DFT results

Compound, System, Functional, Remark, Log10 of the uptake rate on W(110) over that on SiOCH (150 °C), Log10 of the uptake rate on W(110) over that on SiOCH (250 °C), Log10 of the uptake rate on W(110) over that on SiOCH (350 °C)
bare W(110) versus methylated amorphous SiO2 (SiOCH model) with 2.8 Si-CH3 per nm² and 1.4 OH per nm², "initial uptake of pentakis(dimethylamido)tantalum after the inhibitor acetic acid (100 Pa; a layer with a one-molecule gap in each cell wherever it stays, which leaves SiOCH with none), precursor at 10 Pa", transition-state theory on r2SCAN+rVV10 (no better than guessing on published processes), "this method missed its lab check on sticking probabilities; first steps on ideal surfaces, not a film's selectivity; one patch of a glass that a learned potential made; the slab may have a lower form; this approach missed its lab check on selectivity; uptake on W(110) is rough", -84.1, -70.0, -60.3